[DFT-LDA] 2 QL α-In2Se3 film (octahedral sides out, tetrahedral sides in) sheared from AcBbA BcCaB to AcBbA CaAbC stacking order, biaxial strain of +4%, stacking sequence read from the bottom up, capital letters denote anions (remark: not checked against measurements; the LDA lacks long-range dispersion): binding energy between the layers = 11.32 meV/Å^2
[rev-vdW-DF2] the reaction BH2F* → BH2* + F* on Mo(321) (remark: this method missed its lab check): activation barrier relative to the adsorbed reactant = 0.25 eV, transition-state energy relative to the gas-phase reactant = -1.75 eV
[PBEsol on r²SCAN+rVV10 geometries] Pca2_1 ZrO2 (001) slab in vacuum (6 cation layers), polar c axis, 1×2 cell, 2 OH⁻ on the P+ face, 2 H⁺ on the P− face and 1 Ge_Zr per 53 Å², Ge in the P+ surface cation layer (remark: not checked against measurements): Ge dopant formation energy with rutile GeO2 as source and monoclinic ZrO2 as sink = -0.380 eV per Ge
[HSE06 hybrid DFT] amorphous InGaZnO4 with an O vacancy, EF at the CBM, referenced to ½O2 (remark: a learned potential made the glass; not checked against measurements): standard deviation among samples of the sum E_f(most stable site) + long-range Em, charge +2 = 0.18 eV
[r²SCAN+rVV10] Ru adatom on freestanding h-BN monolayer with a B vacancy, biaxially stretched by 4% (remark: this method missed its lab check): binding energy at the most stable site, relative to the free atom (positive = bound) = 8.86 eV, ETS (through-sheet penetration, free atom = 0) = -7.81 eV, lowest-energy-site energy with respect to bulk ruthenium = -2.19 eV, saddle-point energy for Ru permeation through the sheet, relative to bulk Ru = -1.14 eV, energy relative to an adatom on the pristine sheet at its deepest site = -7.59 eV, energy relative to an adatom on the pristine sheet at the transition state for passing through = -6.54 eV
[ωB97M-V//ωB97X-D3(BJ)] process CuCl(PF3)(g) + e⁻ → Cu(PF3)(g) + Cl⁺(g) + 2e⁻ (remark: not checked against measurements): thermodynamic energy threshold E_thr at 0 K = 17.98 eV
[PBE0-D3(BJ)] gas-phase reaction SiCl3OCH3 → SiCl3OCH2 + H (remark: not checked against measurements): ΔrH(298 K) = 397.3 kJ/mol, entropy change of the reaction at 298 K and 1 bar = 128 J/(mol K)
[rev-vdW-DF2//r²SCAN+rVV10] amorphous Si2N2O with 1.7 NH2, 3.4 OH and 3.4 NH per nm², reaction SiCl4 → SiCl3* + Cl*, 1.18 nm² cell (remark: not checked against measurements; its edge-sharing tetrahedra may be unusually reactive; one patch of a glass that a learned potential made; the slab has a lower form): energy change of reaction from isolated reactants to adsorbed products = -1.20 eV